DFT results

Task: estimate the r2SCAN result for Ni3Bi (I4/mmm).
Answer: C$_{13}$ 139.4 GPa, C$_{33}$ 184.6 GPa, C$_{44}$ 37.82 GPa, Hill-averaged Poisson ratio 0.394, polycrystalline longitudinal sound velocity 4.164 km/s and speed of sound (shear waves, polycrystal) 1.741 km/s

Q: What does PBEsol give for Ir1 K1 Se2 (#166) (on the lattice of KIrS2)?
A: The C$_{13}$ is 87.07 GPa, the C$_{33}$ is 109.1 GPa, the C$_{44}$ is 59.50 GPa, the Hill-averaged Poisson ratio is 0.327, the polycrystalline longitudinal sound velocity is 4.539 km/s and the speed of sound (shear waves, polycrystal) is 2.301 km/s.

Task: estimate the LDA result for Ba3 S1 Se2 (#164).
Answer: C$_{13}$ 35.06 GPa, C$_{33}$ 68.33 GPa, C$_{44}$ 37.07 GPa, Hill-averaged Poisson ratio 0.265, polycrystalline longitudinal sound velocity 4.003 km/s and speed of sound (shear waves, polycrystal) 2.262 km/s

Task: estimate the r2SCAN result for tetragonal TiRh.
Answer: C$_{13}$ 172.7 GPa, C$_{33}$ 276.8 GPa, C$_{44}$ 48.85 GPa, Hill-averaged Poisson ratio 0.381, polycrystalline longitudinal sound velocity 5.704 km/s and speed of sound (shear waves, polycrystal) 2.503 km/s

Task: estimate the LDA result for Fe2 Mn1 Ni4 Pt1 (#123).
Answer: C$_{13}$ 163.1 GPa, C$_{33}$ 333.0 GPa, C$_{44}$ 145.5 GPa, largest single-site spin moment (m$_{max}$) 2.731 Bohr magnetons, magnetocrystalline anisotropy per atom (positive favours an easy axis over an easy plane) -0.345 meV/atom and magnetocrystalline anisotropy constant K (K > 0 for an easy axis) -5.047 MJ/m³

Task: estimate the PBEsol result for CdAlPTe (R3m).
Answer: C$_{13}$ 37.31 GPa, C$_{33}$ 120.1 GPa, C$_{44}$ 20.23 GPa, Hill-averaged Poisson ratio 0.313, polycrystalline longitudinal sound velocity 4.423 km/s and speed of sound (shear waves, polycrystal) 2.309 km/s

Task: estimate the r2SCAN result for MgLi2SiTe4 (I-42m).
Answer: C$_{13}$ 21.73 GPa, C$_{33}$ 36.04 GPa, C$_{44}$ 13.80 GPa, Hill-averaged Poisson ratio 0.315, polycrystalline longitudinal sound velocity 3.403 km/s and speed of sound (shear waves, polycrystal) 1.768 km/s

Q: What does HSE06 give for RuNiAl2 (P4/mmm)?
A: The C$_{13}$ is 107.6 GPa, the C$_{33}$ is 362.1 GPa, the C$_{44}$ is 110.5 GPa, the Hill-averaged Poisson ratio is 0.249, the polycrystalline longitudinal sound velocity is 7.008 km/s and the speed of sound (shear waves, polycrystal) is 4.054 km/s.

Task: estimate the optB88-vdW result for P1 Rb1 Zn1 (#187).
Answer: C$_{13}$ 20.17 GPa, C$_{33}$ 75.88 GPa, C$_{44}$ 24.69 GPa, Hill-averaged Poisson ratio 0.228, polycrystalline longitudinal sound velocity 4.849 km/s and speed of sound (shear waves, polycrystal) 2.878 km/s

Task: estimate the r2SCAN result for K2 Pd1 (#191).
Answer: C$_{13}$ 9.11 GPa, C$_{33}$ 22.60 GPa, C$_{44}$ 3.20 GPa and Hill-averaged Poisson ratio 0.425

Task: estimate the LDA result for Pb1 S1 Se1 Sr1 (#160).
Answer: C$_{13}$ 44.39 GPa, C$_{33}$ 86.18 GPa, C$_{44}$ 48.48 GPa, Hill-averaged Poisson ratio 0.264, polycrystalline longitudinal sound velocity 4.031 km/s and speed of sound (shear waves, polycrystal) 2.282 km/s

Task: estimate the HSE06 result for Al2 Mn1 Ta1 (#123) (remark: doubtful: it relaxed to a cell whose proportions differ from the given one's by over 8%).
Answer: C$_{13}$ 58.95 GPa, C$_{33}$ 171.6 GPa, C$_{44}$ 103.5 GPa, largest single-site spin moment (m$_{max}$) 3.795 Bohr magnetons, Hill-averaged Poisson ratio 0.228 and polycrystalline longitudinal sound velocity 5.204 km/s